Calculated properties

HISS gives interstitial H near the interface of SiO2 on relaxed Si0.25Ge0.75(001) (1.2 Å into the amorphous SiO2 from interface 2, bonded to 1 Ge at charge +1, bonded to 1 Si at charge -1) (remark: one site in one model; its rebonding leaves an atom further out short of a bond; its depth differs with its charge; the same calculation in HSE06 missed its lab check) a (+1/-1) charge transition level above the VBM of Si0.25Ge0.75 of 0.35 eV.